[rev-vdW-DF2] NbZrCN [R3m]: theoretical bandgap energy = 0.00 eV
[r2SCAN0] trigonal Al2 Mg2 S2 Se3 [P-3m1, #164], -1.5% uniaxial strain along [1-100]: theoretical Eg (direct) = 3.504 eV
[PET-MAD-S 1.6 (machine-learned potential)] Ga3AlN3Sb [Cm], on the lattice of In3AlN3Sb: softest optical mode frequency at q = 0 (negative if unstable) = -25.76 cm⁻¹
[HSE06+BSE] trigonal F6 Sr1 Zn2 [P-31m, #162], -1% uniaxial strain along [1-100]: binding energy of the lowest zero-momentum exciton = 1.744 eV, energy of the lowest optically active exciton = 5.956 eV, n_BSE(589 nm) = 1.522